Simulation summary

AlIn2BNP3 in Cm; HSE; ΔEf -0.18 eV/atom
InSn in P4/mmm; r²SCAN; ΔEf 0.12 eV/atom
TiPtHg in P4/nmm; SG4; ΔEf -0.50 eV/atom
TaTiMoS6 in P3m1; r2SCAN+D3(BJ); ΔEf -1.24 eV/atom
CsIF6 (cesium hexafluoroiodate(V)) in R-3; PBEsol+D3(BJ) (remark: doubtful: it includes the strain energy of another functional's geometry); ΔEf -2.11 eV/atom
Ba2LaSbO6 in R-3; r²SCAN; ΔEf -2.93 eV/atom
ScInS2 in P63/mmc; GGA-PBEsol; ΔEf -1.36 eV/atom
Fr3CsBr4F4 in Amm2; GGA-PBEsol; ΔEf -1.86 eV/atom
TiAg5 in P4/mmm; SCAN (remark: doubtful: it includes the strain energy of another functional's geometry); ΔEf 0.02 eV/atom
CeSH in P63/mmc; PET-OMat-S (machine-learned potential); ΔEf -1.48 eV/atom
Sr2Ir2AlSi in P4mm; vdW-DF-cx; ΔEf -0.69 eV/atom
AuAlO2 in Pna21; HSE; ΔEf -1.75 eV/atom
Au2HgSnTeSe3 in Cm; AM05 (remark: doubtful: it includes the strain energy of another functional's geometry); ΔEf -0.10 eV/atom
Mg3La3AlGa2Si3 in C2; rVV10 (remark: doubtful: it includes the strain energy of another functional's geometry); ΔEf -0.35 eV/atom
LaAuO3 in P21/m; GGA-PBEsol; ΔEf -1.94 eV/atom
BaCuAs in P-6m2; PET-OMAD-S (machine-learned potential); ΔEf -0.74 eV/atom
Sr3Au2Mg2P4 in P-3m1; DFT-LDA; ΔEf -1.00 eV/atom
pyrite-type osmium diselenide; GGA-PBEsol; ΔEf -0.25 eV/atom [experimental value: formation enthalpy -0.415 eV/atom (298 K)]
VHfCN in I-4m2; r²SCAN; ΔEf -1.11 eV/atom
BeCd2S2Se in Imm2; r2SCAN+D3(BJ) (remark: doubtful: it includes the strain energy of another functional's geometry); ΔEf -0.82 eV/atom
ordered Cd0.5Zn0.5SnO3 in R3; HSE; ΔEf -1.50 eV/atom
MnRh2Ga in Fm-3m; HSE; ΔEf -0.85 eV/atom
Mg2Cd2SSe3 in P3m1; r²SCAN; ΔEf -1.14 eV/atom
Na2PtI6 in R-3; DFT-LDA; ΔEf -0.99 eV/atom
Ir3ZnGa2 in P4/mmm; PET-OMat-S (machine-learned potential); ΔEf -0.36 eV/atom
Ta8CoSi3 in P422; DFT-LDA; ΔEf -0.53 eV/atom
BaAlGaTe4 in P-42m; r²SCAN; ΔEf -1.02 eV/atom
Ag2Pt3Zn in P4/mmm; LAK (remark: doubtful: it includes the strain energy of another functional's geometry); ΔEf -0.21 eV/atom
ZnGaAl in F-43m; DFT-LDA; ΔEf 0.02 eV/atom
Al3B2As5 in R3m; SCAN (remark: doubtful: it includes the strain energy of another functional's geometry); ΔEf -0.19 eV/atom
AgNaSn2I6 in R3; PBEsol+D3(BJ) (remark: doubtful: it includes the strain energy of another functional's geometry); ΔEf -0.85 eV/atom
Sr2Ni2In3Sn3 in C2; r²SCAN; ΔEf -0.43 eV/atom